When a peroxide defect formed by hole self-trapping (charge state +2) in a-InGaZnO$_4$ (cooling rate 3 K/ps) (on atoms within a few Å of an O site at the top of the valence band, originally bonded to Ga at 1.84 Å, Ga at 1.90 Å, Zn at 1.97 Å, In at 2.22 Å, Fermi level at the conduction band minimum, against the perfect film) is calculated with HSE (remark: a learned potential made the glass; not checked against measurements, and a related check on crystals missed; one site in one model), the energy of formation for charge state +2 is 3.47 eV.
When Mo(N(CH3)2)2 adsorbed on Mo(111) is calculated with optB88-vdW//rev-vdW-DF2 (remark: the same calculation in rev-vdW-DF2 missed its lab check), the formation energy relative to Mo(s), CH$_4$(g), NH$_3$(g) and H$_2$(g) is 0.79 eV.
We ran RPBE//rev-vdW-DF2 on Ru(cyclo[CCHCHCHCHCH])(tmm) adsorbed on Ru(0001) (tmm: trimethylenemethane) (remark: the same calculation in rev-vdW-DF2 missed its lab check) and found that its formation energy (reference species: Ru(s), CH$_4$(g), H$_2$(g)) is 12.10 eV.
When cyclo[CH(SiCl2)CHCHCHCH] adsorbed on Si-terminated C49-TiSi2(021) (axes a < c < b) is calculated with RPBE//rev-vdW-DF2 (remark: the same calculation in rev-vdW-DF2 missed its lab check), the ΔE$_{form}$ (ref. HCl(g), SiH$_4$(g), CH$_4$(g), H$_2$(g)) is 5.29 eV.